Simulation summary

transition-state theory on HSE06-D3(BJ)//r2SCAN+rVV10 predicts that the etch step (*O)2SiF2 + HF(g) + H2O(g) → (*O)SiF3 + *OH + H2O(g) (HF breaking the Si-O back bond, with H2O as the proton's relay; once the site has reacted with 1 HF) on α-quartz SiO₂(10-10) at 7.6 vicinal silanol groups/nm² (1.31 nm² surface cell) (remark: r2SCAN+rVV10 missed its lab check on barriers; a lower path may exist) has a common logarithm of the rate coefficient in s⁻¹ for crossing the barrier from the adsorbed state at 25 °C of -11.1, a common logarithm of the rate coefficient in s⁻¹ for crossing the barrier from the adsorbed state at 250 °C of -1.8 and a common logarithm of the rate coefficient in s⁻¹ for crossing the barrier from the adsorbed state at 600 °C of 3.2.